Simulation summary

## fully passivated Si(100)-2×1 with one OH on each dimer atom along one side of the row and one H on each along the other, band of the Hf-Cl stretch of Cl bonded to Hf (3 modes per cell) at the reacting site before the step O-H* + O-HfCl3* → (O)2HfCl2* + HCl (earlier: HfCl4 binds at O-H and loses Cl as HCl), 1.2 nm² cell
rev-vdW-DF2 results
remark: not checked against measurements
infrared intensity per cell for polarization perpendicular to the surface: 31 km/mol

## alpha-cristobalite SiO2 (101) surface carrying 4.9 × 10¹⁴ single silanols/cm², band of the antisymmetric Si-C stretch of CH3 bonded to Si (mixed with the rock of CH3 bonded to Si; 2 modes per cell) at the reacting site before the step O-SiMe3* + AlCl3 → O-AlCl2* + SiMe3Cl (earlier: SiMe3(NMe2) binds at O-H and loses NMe2 as HNMe2), 1.6 nm² cell
r2SCAN+rVV10 results
remark: not checked against measurements; less sure, as it couples to atoms that were held
infrared intensity per cell for polarization perpendicular to the surface: 0.5 km/mol